Computed values

| Crystal | Symmetry | Case | Method | Median free path ℓ of the phonons that carry heat [nm] | Median group speed of heat-conducting phonon modes [km/s] | Median relaxation time of heat-carrying phonons [ps] |
|---|---|---|---|---|---|---|
| rhombohedral As4 Ga4 Hg1 S1 | R3m | calculated at 600 K | r²SCAN | 11 | 2.1 | 5.5 |
| tetragonal Cl2 Fe2 O4 Sr3 | I4/mmm | calculated at 600 K | r²SCAN+U | 2.8 | 2.7 | 1.3 |
| RbAsO2 | Pbcm | at 300 K | r²SCAN | 9.5 | 2.2 | 4.7 |
| monoclinic As2 Ba2 Cu1 O8 | C2/m | calculated at 300 K | r²SCAN | 15 | 2.2 | 6.1 |
| CaGeF | R-3m | at 300 K | r²SCAN | 20 | 2.8 | 6.3 |
| orthorhombic Au2 Ba1 S4 Sn1 | C2221 | calculated at 600 K | r²SCAN+rVV10 | 13 | 1.4 | 7.5 |
| Ca2GaSbSe5 | Cmc21 | at 300 K | r²SCAN+rVV10 | 7.9 | 1.7 | 4.1 |
| tetragonal Ba1 La2 S5 Zn1 | I4/mcm | calculated at 600 K | r²SCAN | 9.4 | 2.4 | 3.1 |
| La3ZnAlS7 | P63 | at 600 K | r²SCAN | 15 | 2.3 | 5.5 |
| scheelite-type BaMoO4 | I41/a | at 300 K | r²SCAN | 15 | 2.2 | 6.4 |
| orthorhombic barium dititanate | Pnma | calculated at 300 K | r²SCAN | 26 | 2.9 | 8.4 |
| La2YScS6 | P21/c | at 300 K | r²SCAN | 27 | 2.2 | 10 |
| orthorhombic Co1 Mg1 O4 Pd1 | Imma | calculated at 600 K | r²SCAN+U | 56 | 3.4 | 14 |
| rhombohedral B1 Te1 | R-3m | calculated at 300 K | r²SCAN+rVV10 | 150 | 2.5 | 50 |
| rhombohedral Ga1 P1 S1 Zn1 | R3m | calculated at 600 K | r²SCAN | 170 | 3.2 | 52 |
| HfZrSi2O8 | I-4m2 | at 600 K | r²SCAN | 28 | 3.8 | 6.8 |